As measured, InP (F-43m) has a = 5.869 Å (zincblende, table headed low temperature).
Task: estimate the DFT-r2SCAN result for ZB InP.
Answer: lattice constant a 5.903 Å